| Compound | Space group | Theory | Remark | Enthalpy of mixing ΔH$_{mix}$ from the Cc end members GaAl$_{3}$As$_{4}$ and InAl$_{3}$As$_{4}$ [meV/atom] |
|---|---|---|---|---|
| triclinic Al₆GaInAs₈ | P1 | PBE | doubtful: it includes the strain energy of another functional's geometry | 1.377 |